Computed values

Sb$_2$O$_3$ (No. 62) by HSE06 => calculated band gap 4.35 eV; vs lab value: Sb2O3 (phase not stated): band gap = 4.2 eV
DyBi2O4Br (P4/mmm) by r²SCAN (remark: 4f levels left out) => calculated band gap 1.79 eV
TlPdPS$_4$ (No. 132) by r2SCAN+rVV10 => calculated band gap 1.53 eV
Na$_2$MgGeS$_4$ (No. 121) by r²SCAN => calculated band gap 3.00 eV